Simulation summary

1. wurtzite GaN [P63mc], B on Ga's site next to In on Ga's site, charge +1, spin 1/2, about C1 symmetry, nucleus: Ga with 4 N at 1.91 to 1.93 Å, 1.93 Å from the atom with the most spin: r2SCAN on HSE06 geometries (remark: the isotropic part lacks core polarization; in a test radical the isotropic part was over 25% off the all-electron value) isotropic hf interaction constant a of ⁶⁹Ga -99.5 MHz, Ga-69 dipolar hyperfine constant A_dip (A∥ = A_iso + 2A_dip) -0.56 MHz